{"compound": "1,3-dimethylimidazol-2-ylidene adsorbed on dried amorphous SiO2, with strained, exposed Si and 1.4 free OH per nm²", "system": "undissociated, 0.69 molecules/nm²", "method": "ωB97M-V//r2SCAN+rVV10", "remark": "the same calculation in r2SCAN+rVV10 missed its lab check; one small patch, and a learned potential made the glass; the surface is metastable, as it has a lower form", "energy of adsorption, negative when adsorption is favorable [eV]": -2.81}
{"compound": "SiH2(NEt2)2 adsorbed on Si(111), with one CH3 on each top Si atom", "system": "coverage 0.65 per nm², intact", "method": "r2SCAN+rVV10", "remark": "not checked against measurements", "energy of adsorption, negative when adsorption is favorable [eV]": -0.55}
{"compound": "AlHCl2 adsorbed on Al-terminated Al3Ti(110)", "method": "RPBE//rev-vdW-DF2", "remark": "the same calculation in rev-vdW-DF2 missed its lab check", "Ead (negative = bound) [eV]": -1.27, "formation energy w.r.t. Al(s) + HCl(g) + H2(g) [eV]": -2.89}
{"compound": "Ru(EtCp)2 adsorbed on amorphous Al2O3 with 7.2 OH per nm²", "system": "undissociated, 0.45 molecules/nm²", "method": "r2SCAN+rVV10", "remark": "not checked against measurements; one small patch, and a learned potential made the glass; the surface is metastable, as it has a lower form", "energy of adsorption, negative when adsorption is favorable [eV]": -1.10}
{"compound": "HBr adsorbed on Mo(110) with an N precoverage of 8.0 nm⁻²", "system": "supercell area of 1.12 nm²", "method": "RPBE//rev-vdW-DF2", "remark": "the same calculation in rev-vdW-DF2 missed its lab check on clean surfaces", "Ead (negative = bound) [eV]": 0.14}
{"compound": "Ta(NMe2)5 adsorbed on hydroxylated monoclinic HfO2(-111), with 2.3 terminal OH, 2.3 bridging OH and 2.3 H2O per nm²", "system": "undissociated, 0.76 molecules/nm²", "method": "RPBE-D3//r2SCAN+rVV10", "remark": "not checked against measurements", "energy of adsorption, negative when adsorption is favorable [eV]": -0.93}
{"compound": "Ru(PhEt)(chd) adsorbed on Ru(0001) precovered with 5.0 H per nm²", "system": "1.59 nm² cell, PhEt: ethylbenzene, chd: 1,3-cyclohexadiene", "method": "optB88-vdW//rev-vdW-DF2", "remark": "the same calculation in rev-vdW-DF2 missed its lab check on clean surfaces; the search may have missed a lower arrangement of the layer", "Ead (negative = bound) [eV]": -1.80, "adsorption energy relative to that on the clean surface (positive = destabilized) [eV]": 0.05}
{"compound": "AlMe2Cl adsorbed on amorphous Si3N4 with 4.3 F and 4.3 NH per nm²", "system": "undissociated, 0.86 molecules/nm²", "method": "rev-vdW-DF2//r2SCAN+rVV10", "remark": "not checked against measurements; one small patch, and a learned potential made the glass; counts from the monomer, though the vapour can be largely dimers; the surface is metastable, as it has a lower form", "energy of adsorption, negative when adsorption is favorable [eV]": -1.15}
{"compound": "H2S adsorbed on Si0.5Ge0.5(100) with OH on the Si and H on the Ge of each dimer, on alternate sides of the row", "system": "undissociated, 0.82 molecules/nm²", "method": "r2SCAN+rVV10", "remark": "not checked against measurements; one random arrangement of the alloy", "energy of adsorption, negative when adsorption is favorable [eV]": -0.44}
{"compound": "GeH4 on a suspended single layer of MoS2", "system": "undissociated, 0.72 molecules/nm²", "method": "RPBE-D3//r2SCAN+rVV10", "remark": "not checked against measurements", "energy of adsorption, negative when adsorption is favorable [eV]": -0.22}